Nb2S2SeTe in P3m1, P3m1 order with 27% unlike pairs; MACE-MPA-0 (machine-learned potential) (remark: doubtful: it includes the strain energy of another functional's geometry); configurational energy relative to the ordered P3m1 structure containing 23% unlike pairs: -9.047 meV atom⁻¹